First-principles data

gas-phase proton-transfer reaction Al(CH3)(OH)Cl + H2O → Al(OH)2Cl + CH4
functional: transition-state theory with Eckart tunneling on PW6B95-D3(BJ)//ωB97X-D3(BJ)
remark: the same calculation in ωB97M-V missed its lab check on rates
log10(k∞/cm³ molecule⁻¹ s⁻¹) at 100 °C: -13.9
log10(k∞/cm³ molecule⁻¹ s⁻¹) at 200 °C: -13.8
log10(k∞/cm³ molecule⁻¹ s⁻¹) at 300 °C: -13.8
log10(k∞/cm³ molecule⁻¹ s⁻¹) at 400 °C: -13.7

gas-phase ligand-exchange reaction ScBr3 + SiF4 → ScBr2F + SiBrF3
functional: transition-state theory with Eckart tunneling on ωB97M-V//ωB97X-D3(BJ)
remark: not checked against measurements; part of the path wasn't followed, so the barrier may be higher
log10(k∞/cm³ molecule⁻¹ s⁻¹) at 100 °C: -15.7
log10(k∞/cm³ molecule⁻¹ s⁻¹) at 200 °C: -15.4
log10(k∞/cm³ molecule⁻¹ s⁻¹) at 300 °C: -15.2
log10(k∞/cm³ molecule⁻¹ s⁻¹) at 400 °C: -15.0

bimolecular oxidative-addition reaction between RuCl2(CO)2(g) and CH3OH(g) producing RuH(CH3O)Cl2(CO)2(g)
functional: transition-state theory with Eckart tunneling on CCSD(T)//ωB97X-D3(BJ)
remark: the same calculation in ωB97M-V missed its lab check on rates; may be far slower at low pressure; the pair may be trapped as a complex; its basis overbinds saddles with such heavy atoms, so the barrier is probably too low
log10(k∞/cm³ molecule⁻¹ s⁻¹) at 100 °C: -30.1
log10(k∞/cm³ molecule⁻¹ s⁻¹) at 200 °C: -26.8
log10(k∞/cm³ molecule⁻¹ s⁻¹) at 300 °C: -24.5
log10(k∞/cm³ molecule⁻¹ s⁻¹) at 400 °C: -22.9

the gas-phase reaction HfCl4 + SiH3OSiOSiH3 → Hf(SiCl(OSiH3)2)Cl3, second reactant: a molecular model of a twofold Si, which is a silylene; surface modeled: silica
functional: transition-state theory with Eckart tunneling on PW6B95-D3(BJ)//ωB97X-D3(BJ)
remark: not checked against measurements; overstated, as the saddle lies below the reactants
log10(k∞/cm³ molecule⁻¹ s⁻¹) at 300 °C: -11.7
log10(k∞/cm³ molecule⁻¹ s⁻¹) at 400 °C: -12.2

the gas-phase abstraction Al(CH3)2Cl + F → Al(CH2)(CH3)Cl + HF
functional: transition-state theory with Eckart tunneling on CCSD(T)//ωB97X-D3(BJ)
remark: this method's rates of abstraction were about tenfold off measurements; in ωB97M-V at 300 °C it's limited by collisions, so only an upper bound; overstated, as the saddle lies below the reactants; the pair may be trapped as a complex
log10(k∞/cm³ molecule⁻¹ s⁻¹) at 100 °C: -9.3
log10(k∞/cm³ molecule⁻¹ s⁻¹) at 200 °C: -9.2
log10(k∞/cm³ molecule⁻¹ s⁻¹) at 300 °C: -9.2
log10(k∞/cm³ molecule⁻¹ s⁻¹) at 400 °C: -9.1

gas-phase proton-transfer reaction HfCl2F2 + HF → HfClF3 + HCl
functional: transition-state theory with Eckart tunneling on r2SCAN-D4//ωB97X-D3(BJ)
remark: the same calculation in ωB97M-V missed its lab check on rates; overstated, as the saddle lies below the reactants
log10(k∞/cm³ molecule⁻¹ s⁻¹) at 100 °C: -10.1
log10(k∞/cm³ molecule⁻¹ s⁻¹) at 200 °C: -10.6
log10(k∞/cm³ molecule⁻¹ s⁻¹) at 300 °C: -11.0
log10(k∞/cm³ molecule⁻¹ s⁻¹) at 400 °C: -11.3

gas-phase proton-transfer reaction Ta(CH3O)2(NH2)3 + NH3 → Ta(CH3O)(NH2)4 + CH3OH
functional: transition-state theory with Eckart tunneling on PW6B95-D3(BJ)//ωB97X-D3(BJ)
remark: the same calculation in ωB97M-V missed its lab check on rates
log10(k∞/cm³ molecule⁻¹ s⁻¹) at 100 °C: -22.4
log10(k∞/cm³ molecule⁻¹ s⁻¹) at 200 °C: -20.7
log10(k∞/cm³ molecule⁻¹ s⁻¹) at 300 °C: -19.5
log10(k∞/cm³ molecule⁻¹ s⁻¹) at 400 °C: -18.6

formation of Ta(CH3O)4(HCHO) and CH4 from Ta(CH3O)5 and CH3 via gas-phase abstraction
functional: transition-state theory with Eckart tunneling on PBE0-D3(BJ)//ωB97X-D3(BJ)
remark: not checked against measurements
log10(k∞/cm³ molecule⁻¹ s⁻¹) at 100 °C: -16.7
log10(k∞/cm³ molecule⁻¹ s⁻¹) at 200 °C: -16.2
log10(k∞/cm³ molecule⁻¹ s⁻¹) at 300 °C: -15.7
log10(k∞/cm³ molecule⁻¹ s⁻¹) at 400 °C: -15.4

gas-phase reaction Ru(dmpd)2 + C6H5OH → Ru(OC6H5)(dmpd) + Hdmpd, second reactant: a molecular model of a phenolic hydroxyl; surface modeled: an oxidised carbon mask, or a resist; Hdmpd: 2,4-dimethyl-1,3-pentadiene, dmpd: 2,4-dimethylpentadienyl
functional: transition-state theory with Eckart tunneling on r2SCAN-D4//ωB97X-D3(BJ)
remark: not checked against measurements; part of the path wasn't followed, so the barrier may be higher
log10(k∞/cm³ molecule⁻¹ s⁻¹) at 100 °C: -22.3
log10(k∞/cm³ molecule⁻¹ s⁻¹) at 200 °C: -19.9
log10(k∞/cm³ molecule⁻¹ s⁻¹) at 300 °C: -19.2
log10(k∞/cm³ molecule⁻¹ s⁻¹) at 400 °C: -18.7

gas-phase oxidative addition Pt(CH3)2(cod) + HBr → PtH(CH3)2(cod)Br, cod: 1,5-cyclooctadiene
functional: transition-state theory with Eckart tunneling on ωB97M-V//ωB97X-D3(BJ)
remark: this method missed its lab check on rates; may be far slower at low pressure
log10(k∞/cm³ molecule⁻¹ s⁻¹) at 100 °C: -24.4
log10(k∞/cm³ molecule⁻¹ s⁻¹) at 200 °C: -22.1
log10(k∞/cm³ molecule⁻¹ s⁻¹) at 300 °C: -20.6
log10(k∞/cm³ molecule⁻¹ s⁻¹) at 400 °C: -19.5

the gas-phase abstraction Zn(C2H5)2 + NH2 → Zn(C2H4)(C2H5) + NH3
functional: transition-state theory with Eckart tunneling on CCSD(T)//ωB97X-D3(BJ)
remark: this method's rates of abstraction were about tenfold off measurements; overstated, as the saddle lies below the reactants; its basis overbinds saddles with such heavy atoms, so the barrier is probably too low
log10(k∞/cm³ molecule⁻¹ s⁻¹) at 100 °C: -11.4
log10(k∞/cm³ molecule⁻¹ s⁻¹) at 200 °C: -11.8
log10(k∞/cm³ molecule⁻¹ s⁻¹) at 300 °C: -12.1
log10(k∞/cm³ molecule⁻¹ s⁻¹) at 400 °C: -12.2

the gas-phase protolysis Pt(CH3)(cod)I + HI → Pt(cod)I2 + CH4, cod: 1,5-cyclooctadiene
functional: transition-state theory with Eckart tunneling on PW6B95-D3(BJ)//ωB97X-D3(BJ)
remark: the same calculation in ωB97M-V missed its lab check on rates
log10(k∞/cm³ molecule⁻¹ s⁻¹) at 100 °C: -21.4
log10(k∞/cm³ molecule⁻¹ s⁻¹) at 200 °C: -20.0
log10(k∞/cm³ molecule⁻¹ s⁻¹) at 300 °C: -19.0
log10(k∞/cm³ molecule⁻¹ s⁻¹) at 400 °C: -18.3

reaction of SiF4 with SiH2Cl2 to form SiHCl2SiF3 and HF in the gas phase
functional: transition-state theory with Eckart tunneling on PBE0-D3(BJ)//ωB97X-D3(BJ)
remark: not checked against measurements
log10(k∞/cm³ molecule⁻¹ s⁻¹) at 100 °C: -52.8
log10(k∞/cm³ molecule⁻¹ s⁻¹) at 200 °C: -44.6
log10(k∞/cm³ molecule⁻¹ s⁻¹) at 300 °C: -39.2
log10(k∞/cm³ molecule⁻¹ s⁻¹) at 400 °C: -35.3

gas-phase ligand metathesis of allyldicarbonyl(cyclopentadienyl)molybdenum with AlH(CH3)2 giving dicarbonyl(cyclopentadienyl)hydridomolybdenum and Al(CH2CHCH2)(CH3)2
functional: transition-state theory with Eckart tunneling on PBE0-D3(BJ)//ωB97X-D3(BJ)
remark: not checked against measurements
log10(k∞/cm³ molecule⁻¹ s⁻¹) at 100 °C: -26.6
log10(k∞/cm³ molecule⁻¹ s⁻¹) at 200 °C: -23.2
log10(k∞/cm³ molecule⁻¹ s⁻¹) at 300 °C: -21.7
log10(k∞/cm³ molecule⁻¹ s⁻¹) at 400 °C: -20.7

gas-phase reaction of Ir(hfac)(CO)2 with H2O to give IrH(hfac)(OH)(CO)2, hfac: hexafluoroacetylacetonate
functional: transition-state theory with Eckart tunneling on PBE0-D3(BJ)//ωB97X-D3(BJ)
remark: the same calculation in ωB97M-V missed its lab check on rates; may be far slower at low pressure
log10(k∞/cm³ molecule⁻¹ s⁻¹) at 100 °C: -34.8
log10(k∞/cm³ molecule⁻¹ s⁻¹) at 200 °C: -30.3
log10(k∞/cm³ molecule⁻¹ s⁻¹) at 300 °C: -27.4
log10(k∞/cm³ molecule⁻¹ s⁻¹) at 400 °C: -25.2

gas-phase abstraction Ru(acac)3 + OH → Ru(CH3C(O)CHC(CH2)O)(acac)2 + H2O, acac: acetylacetonate
functional: transition-state theory with Eckart tunneling on ωB97M-V//ωB97X-D3(BJ)
remark: not checked against measurements; overstated, as the saddle lies below the reactants
log10(k∞/cm³ molecule⁻¹ s⁻¹) at 100 °C: -12.7
log10(k∞/cm³ molecule⁻¹ s⁻¹) at 200 °C: -12.9
log10(k∞/cm³ molecule⁻¹ s⁻¹) at 300 °C: -13.0
log10(k∞/cm³ molecule⁻¹ s⁻¹) at 400 °C: -13.0

the gas-phase abstraction Cu(Me-amd) + CH3 → Cu(CH3NC(CH3)NCH2) + CH4, Me-amd: N,N'-dimethylacetamidinate
functional: transition-state theory with Eckart tunneling on r2SCAN-D4//ωB97X-D3(BJ)
remark: not checked against measurements; overstated, as the saddle lies below the reactants
log10(k∞/cm³ molecule⁻¹ s⁻¹) at 100 °C: -9.2
log10(k∞/cm³ molecule⁻¹ s⁻¹) at 200 °C: -9.2
log10(k∞/cm³ molecule⁻¹ s⁻¹) at 300 °C: -9.1
log10(k∞/cm³ molecule⁻¹ s⁻¹) at 400 °C: -9.1

gas-phase ligand-exchange reaction Ga(C2H5)3 + SiCl(CH3)3 → Ga(C2H5)2Cl + Si(CH2CH3)(CH3)3
functional: transition-state theory with Eckart tunneling on r2SCAN-D4//ωB97X-D3(BJ)
remark: not checked against measurements
log10(k∞/cm³ molecule⁻¹ s⁻¹) at 100 °C: -31.5
log10(k∞/cm³ molecule⁻¹ s⁻¹) at 200 °C: -28.3
log10(k∞/cm³ molecule⁻¹ s⁻¹) at 300 °C: -26.2
log10(k∞/cm³ molecule⁻¹ s⁻¹) at 400 °C: -24.6

gas-phase protolysis Pt(CH3)2CpCl + HCl → Pt(CH3)CpCl2 + CH4
functional: transition-state theory with Eckart tunneling on PW6B95-D3(BJ)//ωB97X-D3(BJ)
remark: the same calculation in ωB97M-V missed its lab check on rates
log10(k∞/cm³ molecule⁻¹ s⁻¹) at 100 °C: -31.8
log10(k∞/cm³ molecule⁻¹ s⁻¹) at 200 °C: -27.9
log10(k∞/cm³ molecule⁻¹ s⁻¹) at 300 °C: -25.3
log10(k∞/cm³ molecule⁻¹ s⁻¹) at 400 °C: -23.5

gas-phase protolysis Rh(C2H4)2Cp + CH3C(O)OH → Rh(CH3C(O)O)(C2H4)2 + CpH
functional: transition-state theory with Eckart tunneling on ωB97M-V//ωB97X-D3(BJ)
remark: this method missed its lab check on rates; part of the path wasn't followed, so the barrier may be higher
log10(k∞/cm³ molecule⁻¹ s⁻¹) at 100 °C: -31.1
log10(k∞/cm³ molecule⁻¹ s⁻¹) at 200 °C: -27.9
log10(k∞/cm³ molecule⁻¹ s⁻¹) at 300 °C: -25.8
log10(k∞/cm³ molecule⁻¹ s⁻¹) at 400 °C: -24.3